DFT results

| Formula | Case | Theory | Remark | Shortest bond length Al-O [Å] | Longest bond length Al-O [Å] | Bond length Al-F (to the adsorbate) [Å] |
|---|---|---|---|---|---|---|
| OH-terminated amorphous Al₂O₃ (7.2 OH nm⁻²) | surface Al atom (bonded to 5 O, and to F of the adsorbate; 1.9 Å below the adsorbate-free surface's top heavy atom) beside intact adsorbed XeF2, at a coverage of 0.90/nm² | r2SCAN+rVV10 | one small patch, and a learned potential made the glass; the surface is metastable, as it has a lower form; at best metastable, as a reacted form is lower | 1.82 | 2.09 | 1.94 |